Calculated properties

amorphous phase of In-Ga-Zn-O with 2:1:3 cation stoichiometry, Ga atom (bonded to 4 O at 1.81 to 1.89 Å), non-defective cell, melt-quench realization 6 / r2SCAN with semicore states (remark: such values missed their lab check; a learned potential made the glass) / quadrupole coupling C_Q of ⁷¹Ga: 16.7 MHz
polar o-phase HfO<sub>2</sub> (Pca2_1) doped with Mg on 3.12% of cation sites, with 1.56% of the O sites vacant for charge compensation and a further 1.56% vacant uncompensated, fully relaxed, one Hf<sub>31</sub>MgO<sub>62</sub> special quasirandom structure (SQS), single-domain, x_1 along the long axis and x_3 along P, with P referenced to fluorite / HSE (remark: not checked against measurements) / piezoelectric constant d33: -1.7 pm/V / piezoelectric constant d31: -3.5 pm/V / piezoelectric constant d32: -1.5 pm/V / piezoelectric constant d15: -3.5 pm/V / piezoelectric constant d24: 6.0 pm/V / piezoelectric constant d33,f of a clamped film (along c): -3.12 pm/V
amorphous SiO<sub>2</sub> with 4.1×10¹⁴ OH/cm², reaction O-H* + O-ZnCl* → (O)2Zn* + HCl (later ligand exchange; following O-H* + ZnCl2 → O-ZnCl* + HCl; the grafted Zn is bonded to one O and one OH of the surface), A = 1.45 nm² per surface cell / r2SCAN+rVV10 (remark: not checked against measurements; one patch of a glass that a learned potential made) / reaction energy (to the separated products, at the best site found): 1.84 eV
β-Ga2O3 (space group C2/m), Be on Ga's site next to Si on Ga's site, charge 0, on the Ga site with 4 O at 1.84 to 1.87 Å, atom: Be with 4 O at 1.65 to 1.78 Å, part of the defect / HSE06 ΔSCF on r2SCAN geometries (remark: such values missed their lab check, which had only other elements) / core-level Be 1s binding-energy shift (relative to Be on Ga's site at charge -1): 0.70 eV
amorphous phase of In-Ga-Zn-O with 1:3:6 cation stoichiometry, O atom (bonded to 3 Zn; 3.09 Å from the defect) at an O vacancy holding one H (charge +1; as H on metal; the missing O was bonded to 1 Ga and 3 Zn; nearest metals Zn at 1.8 Å, Zn at 1.8 Å, Zn at 2.7 Å, Zn at 2.9 Å and Ga at 2.9 Å) / r²SCAN (remark: such values missed their lab check; a learned potential made the glass; includes a lasting rearrangement of the glass) / quadrupole coupling C_Q of ¹⁷O: 5.46 MHz / field-gradient asymmetry η: 0.28
baddeleyite-type hafnium dioxide, nearest-neighbor Si<sub>Hf</sub>–Nb<sub>Hf</sub> pair, in the q = +1 charge state / r²SCAN / Bader charge of Hf (one atom 4.5 Å from the defect's centre): 2.65 e / Bader charge of Hf (one atom 4.6 Å from the defect's centre): 2.65 e
Ti (space group P63/mmc), Rh migration by the vacancy mechanism, on Ti's site, paired with a vacancy of Ti / RPBE on r2SCAN geometries (remark: not checked against measurements; a lower path may be missing) / migration barrier (in all three dimensions): 0.62 eV / top of the highest hop in which the guest moves (above the lowest guest-vacancy pair): 0.63 eV
clean (110) surface of tantalum, surface Ta atom (bonded to 10 Ta, and to C and O of the adsorbate; level with the adsorbate-free surface's top heavy atom; one of 4 alike) beside the adsorbed product of the step Ru(dmbd)(CO)3 → Ru(dmbd)(CO)2* + CO* (dmbd = 2,3-dimethylbutadiene), coverage 0.81 × 10¹⁴ cm⁻² / PBEsol ΔSCF on r2SCAN+rVV10 geometries (remark: its lab check passed, but had no case like this; the product may have lower forms) / core-level Ta 4f7/2 binding energy (from the Fermi level, calibrated to one measured line): 22.19 eV / core-level Ta 4f7/2 binding-energy shift (relative to the substrate's own line): 0.62 eV
single interstitial Sn atom in a-HfO<sub>2</sub>, defect charge +2, energetically preferred site of each cell, arithmetic mean over cells / r²SCAN (remark: this method missed its lab check; a learned potential made the glass) / distance from Sn to its nearest atom: 2.09 Å
gallium(III) nitride, nearest-neighbor V<sub>Ga</sub>–F<sub>N</sub> pair, ground-state configuration in each charge state / HSE (remark: the spin is unsure; not checked against measurements) / lowest principal value of the elastic dipole (positive if it expands the crystal) (charge +1, Fermi level at the valence band top): 4.8 eV / middle principal value of the elastic dipole (positive if it expands the crystal) (charge +1, Fermi level at the valence band top): 7.3 eV / highest principal value of the elastic dipole (positive if it expands the crystal) (charge +1, Fermi level at the valence band top): 10.0 eV
the reaction HCOO* → HCO* + O* on Rh(100) / RPBE//rev-vdW-DF2 / activation barrier from the adsorbed reactant: 1.16 eV
reaction Ni(acac)2* → Ni(CH3C(O)CHC(CH2)O)(acac)* + H* on Ni/Si-terminated NiSi(111) precovered with 7.8 Ni per nm², 1.54 nm² cell, acac: acetylacetonate / r2SCAN+rVV10//rev-vdW-DF2 (remark: the same calculation in rev-vdW-DF2 missed its lab check on clean surfaces' barriers; it binds differently on the clean surface) / energy of the transition state less that on the clean surface, both relative to the gas: 0.04 eV
amorphous Si<sub>28</sub>B<sub>6</sub>P<sub>4</sub>O<sub>75</sub> (BPSG, 3 B : 2 P : 14 Si), reaction B-O + HBr → B-Br + H-O of one molecule with one B-O bond, single representative site, bond length 1.38 Å, bond angle 142° at the leaving O, nearest neighbors 3 O for the attacked B and 1 B and 1 P for the leaving O / r2SCAN+rVV10 (remark: this method missed its lab check on reaction energies; the glass is a bond-switching model) / reaction energy (from the free gas and the empty glass, negative if favourable): 0.82 eV
clean Si(100)-p(2×2) surface with asymmetric dimers, F atom (in FS; bonded to S) of reacted SF4 (split into FS (on Si) and 3 × F (on Si)), coverage 0.85 × 10¹⁴ cm⁻² / r2SCAN ΔSCF on r2SCAN+rVV10 geometries (remark: not checked against measurements; other products may be lower) / initial-state part of the F 1s shift (relative to F bonded to S in gaseous SF4, a mean over 4 such atoms): -1.15 eV
aluminum nitride, Na<sub>Al</sub> defect, total spin moment of 2 μB in the 0 charge state and 1 μB in the -1 charge state, with a metastable structure in the -1 charge state / r²SCAN (remark: such values missed their lab check) / relaxation energy (charge 0, from the geometry of charge -1): 0.40 eV / Huang Rhys factor (charge 0, from the geometry of charge -1): 5.9 / effective phonon energy (charge 0, along the 0/-1 configuration coordinate): 48 meV / relaxation energy (charge -1, from the geometry of charge 0): 0.42 eV / Huang Rhys factor (charge -1, from the geometry of charge 0): 5.7 / effective phonon energy (charge -1, along the 0/-1 configuration coordinate): 55 meV
initially bare rutile SnO<sub>2</sub>(110) surface at HF coverage of 2.3 nm⁻², surface area of 1.29 nm² per cell / rev-vdW-DF2//r2SCAN+rVV10 (remark: sensitive to the slab's thickness) / shift of the vacuum level from the unmodified surface (against the potential deep in the slab): 0.14 eV
trigonal intermetallic Pd<sub>2</sub>Al<sub>3</sub>(01-12) slab (space group P-3m1), D513 structure, 16.9 Å slab, relaxed in the 1×1 cell, cut between atomic planes 1.93 Å apart, with Pd and Al outermost on both sides, for the outermost Al atom / r²SCAN (remark: the indices depend on the axes' setting, which may be turned 180° about c from the usual one) / outward displacement from the bulk site: 0.14 Å / lateral displacement from the bulk site: 0.06 Å / Bader charge: 1.48 e / shortest Al-Pd distance: 2.562 Å
2H-CdS (P6₃mc) with Cl substituting for 2.78% of the S, 5.5×10²⁰ cm⁻³, periodically repeated neutral impurity, at the pure host's r2SCAN+rVV10 lattice constants, SOC not included / TASK on r2SCAN geometries (remark: not checked against measurements) / shift of the valence band edge on doping (aligned at the host's cores): -0.027 eV / spectral weight kept by the valence band edge: 94 % / share of the valence band edge on Cl: 0.2 % / shift of the conduction band edge on doping (aligned at the host's cores): -0.087 eV / spectral weight kept by the conduction band edge: 99 % / share of the conduction band edge on Cl: 0.9 %
InGaAs2, recoiling As atom, CuAu-ordered zinc blende structure, bonded to 2 Ga and 2 In, 144-atom cell at 0 K, kicked along [1 -0.15 -0.7], 42° from pointing at a bonded neighbour, on a line that passes 1.1 Å from the As atom 4.2 Å ahead, one trajectory after a recoil of 15.7 eV / r2SCAN molecular dynamics / distance of the struck atom from its site (at 6.56 fs): 0.41 Å / distance of the struck atom from its site (at 8.38 fs): 0.53 Å / distance of the struck atom from its site (at 12.11 fs): 0.75 Å / distance of the struck atom from its site (at 18.08 fs): 1.08 Å / distance of the struck atom from its site (at 26.76 fs): 1.51 Å / distance of the struck atom from its site (at 40.39 fs): 2.14 Å
S on N's site with added H near the interface of Al2O3 on GaN(0001), 4.1 Å into the GaN from its (0001) gallium-face interface with Al<sub>2</sub>O<sub>3</sub> (interface 1) / HSE (remark: one site in one model) / net spin moment (charge state +1): 1 μB / largest Hirshfeld spin of one atom, on Ga (charge state +1): 0.31 μB
hydroxylated α-Al<sub>2</sub>O<sub>3</sub>(0001) slab bearing 15.3 bridging OH per square nanometer of surface, band of the Si-O stretch of O bonded to two Al and Si (one mode per cell) at the reacting site after the step O-H* + O-SiMe2(NMe2)* → (O)2SiMe2* + HNMe2 (earlier: SiMe2(NMe2)2 binds at O-H and loses NMe2 as HNMe2), in-plane cell area of 1.4 nm² / r2SCAN+rVV10 (remark: such values missed their lab check in r2SCAN+rVV10; the product may have lower forms) / harmonic wavenumber: 990 cm-1 / harmonic wavenumber with D in place of H: 968 cm-1
diffusion of Ti along the fcc Al Σ5 (310)[001] symmetric tilt GB / r²SCAN (remark: this method missed its lab check) / energy of the substitutional Ti above the most stable state of Ti there: 0.00 eV / energy of the pair of substitutional Ti and a vacancy on Al sites above the most stable state of Ti there: 0.59 eV / energy of the Ti interstitial or interstitialcy above the most stable state of Ti there: 0.44 eV
amorphous Ga-Zn-O with Ga:Zn = 1:5, O atom (neighbours Zn at 1.95 Å (which has 4 O), Zn at 1.97 Å (4 O), Zn at 1.98 Å (4 O), Zn at 1.99 Å (4 O)), pristine structure from quench run 4, 1 eV line broadening, absolute energy scale set by the measured peak of ZnO / r2SCAN with half a core hole (remark: such values missed their lab check; a learned potential made the glass) / onset of the O K-edge absorption (where the cross-section reaches 0.25 Mb): 532.05 eV / centroid of the O K-edge absorption (over 528 to 548 eV): 538.94 eV / peak energy of the O K-edge absorption (1st of 3 peaks): 536.7 eV / peak energy of the O K-edge absorption (2nd of 3 peaks): 543.1 eV / peak energy of the O K-edge absorption (3rd of 3 peaks): 546.1 eV
layer of O adatoms on the stepped Ru(10-15) face, 14.8 at./nm² of O / rev-vdW-DF2 (remark: this method missed its lab check on pure metals) / mean adsorption energy per O atom (O taken from gaseous H2O minus H2, negative if exothermic): 0.07 eV